Q: What does DFT-PBEsol give for a neutral Lu vacancy in LuNbO4 [P2/c] (24-atom cell)?
A: The net spin moment of the cell is 2.996 μB and the largest spin moment on one atom is 0.464 μB.

Q: What does r²SCAN+rVV10 give for the neutral O vacancy (next to 1 Al) in Bi₂CoAlO₆ [Pmm2] (supercell of 30 atoms) (remark: not the ground state)?
A: The net spin moment of the cell is 10 μB and the largest spin moment on one atom is 2.839 μB.